First-principles data

- magnesium diffusing through bulk copper: RPBE (remark: the same calculation in r2SCAN missed its lab check) activation enthalpy of diffusion, including any defect formation enthalpy 1.54 eV